ZnBe2Se3 [Cmc2_1, no. 36] was studied in G0W0 from r2SCAN, where its computed G0W0 band gap to which the spectrum is shifted equals 4.59 eV and its computed G₀W₀ gap equals 4.59 eV. Within G0W0 from r2SCAN, Mg2HgTe3 [Cc, no. 9] is found to have a computed G0W0 band gap to which the spectrum is shifted of 2.51 eV and a computed G₀W₀ gap of 2.51 eV. Within G0W0 from r2SCAN, MgZn4Te5 [I-4, no. 82] is found to have a computed G0W0 band gap to which the spectrum is shifted of 2.84 eV and a computed G₀W₀ gap of 2.84 eV. zinc-blende CdS [F-43m] was studied in G0W0 from r2SCAN, where its computed G0W0 band gap to which the spectrum is shifted equals 2.36 eV. In the lab, it shows a band gap of 2.41 eV (cubic).